## elementary step HCOOH* → COOH* + H* on O-covered Ru(10-15) with 8.9 preadsorbed O atoms per nm², supercell area of 1.35 nm²
optB88-vdW//rev-vdW-DF2 results
remark: the same calculation in rev-vdW-DF2 missed its lab check on clean surfaces' barriers; the layer rearranges into a higher form than its reference, and a lower one may exist; the search may have missed a lower arrangement of the layer
barrier height from the adsorbed reactant to the transition state: 1.06 eV
transition-state energy relative to the separately adsorbed products: 0.63 eV

## elementary step (CH3)3CNH2* → (CH3)3CNH* + H* on Cl-covered Mo(110) with 8.0 preadsorbed Cl atoms per nm², supercell area of 1.12 nm²
rev-vdW-DF2 results
remark: this method missed its lab check on clean surfaces' barriers; the layer rearranges into a higher form than its reference, and a lower one may exist
barrier height from the adsorbed reactant to the transition state: 1.16 eV
ETS − E(gas-phase reactant): 0.79 eV
change in apparent activation energy relative to the clean surface, both measured from the gas phase: 1.46 eV

## reaction Ir(cod)(Cp)* → Ir(cyclo[CCH2CH2CHCHCH2CH2CH])(Cp)* + H* on Ir(111) precovered with 1.2 (Cp) per nm², 1.61 nm² cell, cod: 1,5-cyclooctadiene
RPBE//rev-vdW-DF2 results
remark: the reactant is unbound in this method, so this means little
barrier height from the adsorbed reactant to the transition state: 1.01 eV

## H transfer from adsorbed acac to the Rh(100) surface to form adsorbed CH3C(O)CHC(CH2)O, acac: acetylacetonate
r²SCAN+rVV10//rev-vdW-DF2 results
remark: the same calculation in rev-vdW-DF2 missed its lab check
barrier height from the adsorbed reactant to the transition state: 0.18 eV

## splitting of surface-bound SiCl4 into surface-bound SiCl3 and Cl on the Ni/Si-terminated (111) face of NiSi already carrying 1.7 CH2CHCH2 adsorbates per square nanometer, supercell area of 1.16 nm²
rev-vdW-DF2 results
remark: this method missed its lab check on clean surfaces' barriers; DFT didn't follow the whole path
barrier height from the adsorbed reactant to the transition state: 0.45 eV
ETS − E(gas-phase reactant): -0.01 eV
change in apparent activation energy relative to the clean surface, both measured from the gas phase: -0.13 eV